{"formula": "GaIn5P3Sb3", "sg": "P3m1", "xc": "AM05", "energy of formation [eV/atom]": -0.1}
{"formula": "Cu4Ge2MnNiS8", "sg": "Amm2", "xc": "PET-OMat-S (machine-learned potential)", "energy of formation [eV/atom]": -0.4}
{"formula": "F6IrZn", "sg": "R-3", "xc": "BEEF-vdW", "remark": "doubtful: it includes the strain energy of another functional's geometry", "energy of formation [eV/atom]": -1.8}
{"formula": "Hf4SnS3Se7", "sg": "P3m1", "xc": "rev-vdW-DF2", "energy of formation [eV/atom]": -1.2}
{"formula": "CrMoN4W2", "sg": "P-6", "xc": "BEEF-vdW", "remark": "doubtful: it includes the strain energy of another functional's geometry", "energy of formation [eV/atom]": -0.2}
{"formula": "Ga2MoO8Sb", "sg": "Cmmm", "xc": "r²SCAN", "remark": "not the ground state", "energy of formation [eV/atom]": -2.0}
{"formula": "BiSbY2Zr2", "sg": "Cmcm", "xc": "SevenNet-0 (machine-learned potential)", "energy of formation [eV/atom]": -0.7}
{"formula": "ordered MgAs0.5Sb1.5", "sg": "Cmc2_1", "xc": "SevenNet-l3i5 (machine-learned potential)", "energy of formation [eV/atom]": 0.0}
{"formula": "CdPb3SSe3", "sg": "P4mm", "xc": "PET-OMat-S (machine-learned potential)", "energy of formation [eV/atom]": -0.5}
{"formula": "AgInSn5", "sg": "P4/mmm", "xc": "PBEsol", "energy of formation [eV/atom]": 0.1}
{"formula": "Co2SbZr", "sg": "P6_3/mmc", "xc": "PBEsol", "energy of formation [eV/atom]": -0.5}
{"formula": "As3Ga7N2P2", "sg": "R3m", "xc": "SG4", "remark": "doubtful: it includes the strain energy of another functional's geometry", "energy of formation [eV/atom]": -0.1}
{"formula": "CaHHgP", "sg": "P6_3mc", "xc": "MACE-MPA-0 (machine-learned potential)", "energy of formation [eV/atom]": -0.4}
{"formula": "Au3Ga4Mg2Sr2Zn", "sg": "Cm", "xc": "r2SCAN+rVV10", "remark": "doubtful: it includes the strain energy of another functional's geometry", "energy of formation [eV/atom]": -0.6}
{"formula": "Fe6AlSi", "sg": "P-6m2", "xc": "PET-OMat-S (machine-learned potential)", "energy of formation [eV/atom]": -0.2}
{"formula": "Ta5RuGe2", "sg": "P-4m2", "xc": "OFR2", "remark": "doubtful: it includes the strain energy of another functional's geometry", "energy of formation [eV/atom]": -0.3}